Simulation summary

binary-encounter-Bethe (BEB) theory on G0W0 levels//ωB97X-D3(BJ) run on gaseous ZrCl(NH2), name: amidochlorozirconium (remark: not checked against measurements; a ground state's spin is unsure) finished: peak total electron-impact ionization cross section = 12.5 Å², electron energy at the peak of the ionization cross section = 64 eV
binary-encounter-Bethe (BEB) theory on G0W0 levels//ωB97X-D3(BJ) run on gaseous PHF2, name: difluorophosphine (remark: this method missed its lab check) finished: peak total electron-impact ionization cross section = 5.57 Å²
binary-encounter-Bethe (BEB) theory on G0W0 levels//ωB97X-D3(BJ) run on gaseous GaMe(dmae), name: (2-dimethylaminoethoxo)(methyl)gallium (remark: this method missed its lab check) finished: peak total electron-impact ionization cross section = 22.1 Å²
binary-encounter-Bethe (BEB) theory on Hartree-Fock orbitals with an ωB97M-V threshold run on gaseous SnMe2(OH)2, name: dihydroxodimethyltin (remark: this method missed its lab check) finished: peak total electron-impact ionization cross section = 12.6 Å²
binary-encounter-Bethe (BEB) theory on G0W0 levels//ωB97X-D3(BJ) run on gaseous Cr(PF3)2, name: bis(trifluorophosphine)chromium (remark: not checked against measurements) finished: peak total electron-impact ionization cross section = 17.4 Å², electron energy at the peak of the ionization cross section = 102 eV
binary-encounter-Bethe (BEB) theory on Hartree-Fock orbitals with an ωB97M-V threshold run on gaseous Al(tBu), name: (tert-butyl)aluminium (remark: this method missed its lab check) finished: peak total electron-impact ionization cross section = 14.9 Å²
binary-encounter-Bethe (BEB) theory on G0W0 levels//ωB97X-D3(BJ) run on gaseous BrNO, name: nitrosyl bromide (remark: this method missed its lab check) finished: peak total electron-impact ionization cross section = 7.43 Å²
binary-encounter-Bethe (BEB) theory on G0W0 levels//ωB97X-D3(BJ) run on gaseous SnMe2(iPr), name: isopropyldimethyltin (remark: this method missed its lab check) finished: peak total electron-impact ionization cross section = 20.5 Å²
binary-encounter-Bethe (BEB) theory on Hartree-Fock orbitals with an ωB97M-V threshold run on gaseous MgCp(NHtBu), name: (tert-butylamido)(cyclopentadienyl)magnesium (remark: this method missed its lab check) finished: peak total electron-impact ionization cross section = 26.6 Å²
binary-encounter-Bethe (BEB) theory on G0W0 levels//ωB97X-D3(BJ) run on gaseous MoCpF2, name: (cyclopentadienyl)difluoromolybdenum (remark: not checked against measurements; a ground state's spin is unsure) finished: peak total electron-impact ionization cross section = 18.8 Å², electron energy at the peak of the ionization cross section = 83 eV
binary-encounter-Bethe (BEB) theory on G0W0 levels//ωB97X-D3(BJ) run on gaseous SbH2(NHMe), name: dihydrido(methylamido)antimony (remark: this method missed its lab check) finished: peak total electron-impact ionization cross section = 11.4 Å²
binary-encounter-Bethe (BEB) theory on G0W0 levels//ωB97X-D3(BJ) run on gaseous SiCl3(hmds), name: (bis(trimethylsilyl)amino)trichlorosilane (remark: this method missed its lab check) finished: peak total electron-impact ionization cross section = 40.6 Å²
binary-encounter-Bethe (BEB) theory on G0W0 levels//ωB97X-D3(BJ) run on gaseous InMe2(SH), name: dimethyl(sulfanyl)indium (remark: this method missed its lab check) finished: peak total electron-impact ionization cross section = 15.4 Å²
binary-encounter-Bethe (BEB) theory on Hartree-Fock orbitals with an ωB97M-V threshold run on gaseous BMe(NH2)2, name: diamino(methyl)borane (remark: this method missed its lab check) finished: peak total electron-impact ionization cross section = 9.87 Å²
binary-encounter-Bethe (BEB) theory on G0W0 levels//ωB97X-D3(BJ) run on gaseous La(iPr-fmd)2, name: bis(N,N'-diisopropylformamidinato)lanthanum (remark: not checked against measurements) finished: peak total electron-impact ionization cross section = 56.7 Å², electron energy at the peak of the ionization cross section = 70 eV
binary-encounter-Bethe (BEB) theory on G0W0 levels//ωB97X-D3(BJ) run on gaseous Si(SiH3), name: (silyl)silicon (remark: this method missed its lab check) finished: peak total electron-impact ionization cross section = 9.44 Å²
binary-encounter-Bethe (BEB) theory on G0W0 levels//ωB97X-D3(BJ) run on gaseous InMe(OSiH3), name: methyl(siloxo)indium (remark: this method missed its lab check) finished: peak total electron-impact ionization cross section = 13.8 Å²
binary-encounter-Bethe (BEB) theory on Hartree-Fock orbitals with an ωB97M-V threshold run on gaseous Si(NHtBu)2, name: bis(tert-butylamido)silicon (remark: this method missed its lab check) finished: peak total electron-impact ionization cross section = 28.7 Å²
binary-encounter-Bethe (BEB) theory on G0W0 levels//ωB97X-D3(BJ) run on gaseous MoFCl, name: chlorofluoromolybdenum (remark: not checked against measurements) finished: peak total electron-impact ionization cross section = 10.1 Å², electron energy at the peak of the ionization cross section = 76 eV
binary-encounter-Bethe (BEB) theory on G0W0 levels//ωB97X-D3(BJ) run on gaseous PbI3, name: lead triiodide (remark: this method missed its lab check; too low, as an outer core shell is left out) finished: peak total electron-impact ionization cross section = 21.6 Å²
binary-encounter-Bethe (BEB) theory on G0W0 levels//ωB97X-D3(BJ) run on gaseous ScI2, name: scandium diiodide (remark: not checked against measurements) finished: peak total electron-impact ionization cross section = 15.8 Å², electron energy at the peak of the ionization cross section = 52 eV
binary-encounter-Bethe (BEB) theory on Hartree-Fock orbitals with an ωB97M-V threshold run on gaseous GeMe2(NH2)2, name: diaminodimethylgermane (remark: this method missed its lab check) finished: peak total electron-impact ionization cross section = 14.2 Å²
binary-encounter-Bethe (BEB) theory on G0W0 levels//ωB97X-D3(BJ) run on gaseous Ir(MeCp)(CO), name: carbonyl(methylcyclopentadienyl)iridium (remark: not checked against measurements; a ground state's spin is unsure) finished: peak total electron-impact ionization cross section = 25.4 Å², electron energy at the peak of the ionization cross section = 73 eV
binary-encounter-Bethe (BEB) theory on Hartree-Fock orbitals with an ωB97M-V threshold run on gaseous GaCl(AsH3), name: (arsine)chlorogallium (remark: this method missed its lab check) finished: peak total electron-impact ionization cross section = 11.8 Å²
binary-encounter-Bethe (BEB) theory on Hartree-Fock orbitals with an ωB97M-V threshold run on gaseous Li(OH), name: hydroxolithium (remark: this method missed its lab check) finished: peak total electron-impact ionization cross section = 4.37 Å²
binary-encounter-Bethe (BEB) theory on G0W0 levels//ωB97X-D3(BJ) run on gaseous In(NHMe)3, name: tris(methylamido)indium (remark: this method missed its lab check) finished: peak total electron-impact ionization cross section = 22.2 Å²
binary-encounter-Bethe (BEB) theory on G0W0 levels//ωB97X-D3(BJ) run on gaseous Hnacnac, name: N,N'-dimethyl-2,4-pentanediimine (enamine) (remark: this method missed its lab check) finished: peak total electron-impact ionization cross section = 24.7 Å²
binary-encounter-Bethe (BEB) theory on G0W0 levels//ωB97X-D3(BJ) run on gaseous HfCp2F, name: bis(cyclopentadienyl)fluorohafnium (remark: not checked against measurements) finished: peak total electron-impact ionization cross section = 30.1 Å², electron energy at the peak of the ionization cross section = 72 eV
binary-encounter-Bethe (BEB) theory on G0W0 levels//ωB97X-D3(BJ) run on gaseous WF3Cl, name: chlorotrifluorotungsten (remark: not checked against measurements; a ground state's spin is unsure) finished: peak total electron-impact ionization cross section = 11.1 Å², electron energy at the peak of the ionization cross section = 92 eV
binary-encounter-Bethe (BEB) theory on G0W0 levels//ωB97X-D3(BJ) run on gaseous HfCl3(SMe), name: trichloro(methanethiolato)hafnium (remark: not checked against measurements) finished: peak total electron-impact ionization cross section = 21.0 Å², electron energy at the peak of the ionization cross section = 68 eV
binary-encounter-Bethe (BEB) theory on Hartree-Fock orbitals with an ωB97M-V threshold run on gaseous GaCl2(NHtBu), name: (tert-butylamido)dichlorogallium (remark: this method missed its lab check) finished: peak total electron-impact ionization cross section = 20.8 Å²
binary-encounter-Bethe (BEB) theory on G0W0 levels//ωB97X-D3(BJ) run on gaseous Hf(CF3)(OMe)3, name: trimethoxo(trifluoromethyl)hafnium (remark: not checked against measurements) finished: peak total electron-impact ionization cross section = 23.7 Å², electron energy at the peak of the ionization cross section = 90 eV